{"formula": "diffusion of the pair of substitutional Sn and a vacancy on Al sites along the Σ5 (310)[001] symmetric tilt grain boundary in CsCl-type IrAl", "xc": "r2SCAN meta-GGA", "remark": "not checked against measurements", "defect segregation energy, E_seg, from the IrAl bulk to the boundary (negative for attraction) [eV]": -1.65}